DFT results

YThB₅ (P2₁/c) was studied in DFT-r2SCAN, where its density equals 6.71 g/cm³, its signed distance to the hull of all other phases (positive above) equals 26 meV/atom, its cohesive energy equals 6.46 eV per atom and its electronic density of states at the Fermi level N(EF) equals 0.18 per eV per atom.